MACE-MPA-0 (machine-learned potential) run on LaRu3Si2 [#191], -1.5% uniaxial strain along [0001] finished: strain energy = 1.308 meV per atom, tension-positive uniaxial stress = -1.677 GPa